| compound | space group | theory | L* (CIELAB colour) | CIELAB a* | b* coordinate in CIELAB colour space | colour coordinate C* (CIELAB) |
|---|---|---|---|---|---|---|
| ScZr5Al6 | Immm | r²SCAN | 75 | 1 | 1 | 2 |